When the (101) surface of tetragonal BaNi2As2 (I4/mmm) (no spin) is calculated with r2SCAN, the work function is 4.13 eV.

When the (001) surface of CsTa2CP2 (P4/mmm) is calculated with PBE, the work function is 1.77 eV.

We ran r2SCAN on Ho2RhSi3(10-12) (P63/mmc, no. 194) and found that its work function is 3.36 eV.

When AlCuGa(01-12) (R-3m, no. 166) is calculated with r2SCAN, the work function is 4.47 eV.

In experiments on the (0001) surface of Os (P63/mmc), the work function is 5.59 eV (single crystal, (0001) face). When hcp Os(0001) is calculated with PBE, the work function is 5.30 eV.

We ran PBE on BaSiZn(001) (P4/nmm, no. 129) and found that its work function is 1.93 eV.

We ran PBE on the (010) surface of AcIr (Cmcm) and found that its work function is 2.36 eV.

When IrOsYb2(110) (Fm-3m, no. 225) is calculated with r2SCAN+rVV10, the work function is 3.77 eV.